DFT results

| Crystal | System | Functional | Remark | Result |
|---|---|---|---|---|
| Mg-Zr co-doped wurtzite AlN with 16.7% Mg and 16.7% Zr on the cation sites | (0001) layer biaxially strained by +3%, one Al32Mg8Zr8N48 quasirandom cell, no configurational averaging | LDA | the same calculation in r2SCAN+rVV10 missed its lab check | high-frequency dielectric constant perpendicular to the c axis 5.39; ε∞ parallel to c 5.73 |
| TiO2 in the rutile structure with Sc on 2 of the Ti sites and 1 O site left vacant in 8 formula units | lowest-energy configuration found, (110) film coherently strained to SnO2, space group Cm, ideal rutile axes with a ≤ b, single domain at 0 K and constant strain | r²SCAN+rVV10 with PBEsol's Born charges and ε∞ | this method missed its lab check; for one orientation of the dopants; the cell is polar, so this may be a frozen ferroelectric's response; r2SCAN+rVV10 missed a lab check of how strain shifts anatase's soft mode; undoped rutile TiO2 comes out much too soft | out-of-plane induced polarization at 1 MV/cm (softer sense) 2.66 μC/cm2; out-of-plane energy storage density at 1 MV/cm (softer polarity) 1.36 J/cm³ |